Calculated properties

compound & space group & system & functional & remark & result \\
\hline
GaAlBSb3 & Cm & - & PET-OMAD-S (machine-learned potential) & - & incompressibility 61 GPa \\
triclinic C38H40Cl6N6O2S2 & #2 & at p = 1 GPa & rVV10 & doubtful & volume change -6.072 % \\
orthorhombic ordered Sn0.1Ge0.1Si0.8 & #44 & +2% axial strain along [001] at fixed cross-section & HSE & - & nearest-neighbor distance averaged over all atoms 2.405 Å; minimum first-shell coordination distance d_min of Ge 2.422 Å; d_max from Ge to its first coordination shell 2.424 Å \\
rhombohedral RbCeTe2 & #166 & - & HSE & - & largest on-site spin moment 0.991 μB \\
trigonal WTiSi2C4 & #156 & P3m1 ordered phase, 30% dissimilar pairs & DFT-LDA & doubtful: the average over energy may be far from the value at the Fermi level itself, and can even change the other way & mean density of states in a window of roughly ±0.4 eV centred on E_F 0.332 states/eV per atom \\
rhombohedral Rb2K2MgBi2 & #166 & - & GGA-PBEsol & doubtful: the gap is so narrow that the bands may be inverted & electron effective mass m* 0.14 mₑ \\
Mn5Fe2Ni7 & P4/mmm & - & MEAM (force field) & doubtful: the cell is unstable against strain in DFT & single-crystal elastic constant C11 87.42 GPa; single-crystal elastic constant C12 229.9 GPa; single-crystal elastic constant C13 149.5 GPa; single-crystal elastic constant C33 197.5 GPa; single-crystal elastic constant C44 86.94 GPa \\
RuSn8 & P-62m & - & PET-OMat-S (machine-learned potential) & without LO-TO splitting & ω_max(Γ) 165 cm^-1 \\
orthorhombic InGa3AsSb3 & #25 & - & GGA-PBEsol & - & volume 28.5 Å³ per atom \\
monoclinic LaYFe2CSi2 & #8 & +2.4% axial strain along [010] at fixed cross-section & HSE03 & - & calculated VBM–CBM gap 0.00 eV \\
monoclinic C4H2N2O4 & #14 & at p = 6 GPa & r²SCAN+D3(BJ) & - & d_max from C to its first coordination shell 1.518 Å; volume change -14.18 % \\
Be6CdHgTe8 & F-43m & - & GGA-PBEsol & without LO-TO splitting & ω_max(Γ) 478 cm^-1 \\
tetragonal Pb2OSe & #129 & - & BEEF-vdW & doubtful & electron effective mass m* 0.42 mₑ \\
monoclinic Ir2Bi5O12 & #12 & strained +1.5% in shear between [001] and [010] & MACE-MPA-0 (machine-learned potential) & - & total energy per atom referenced to zero strain 0.359 meV atom⁻¹; tangential stress 0.510 GPa \\
tetragonal LiYO2 & #129 & - & DD-RSH-CAM & - & calculated minimum direct energy gap 4.292 eV; optical transition energy (median) 12.10 eV \\
hexagonal Sc3CuSiSe7 & #173 & - & PBE0 & - & calculated minimum direct energy gap 2.956 eV \\